Calculated properties

formula; space group; case; theory; result
Ag2Cu3Al8; Cmmm, orthorhombic; substitutional indium impurity at the silver site (InAg), 1 in 4; vdW-DF-C09; DOS within ~0.4 eV of EF 0.290 states/eV per atom
Ti2W; P21/m, monoclinic; (010)-oriented surface, 6.7 Å film; N12; calculated band gap 0.0 eV
Ti3In; I4/mmm, tetragonal; (100)-oriented surface, 6.0 Å film; DFT-LDA; DOS within ~0.2 eV of EF 1.708 states/eV per atom
Ta6Ru7; R-3m, rhombohedral; -; PET-MAD-S 1.6 (machine-learned potential); B0 256 GPa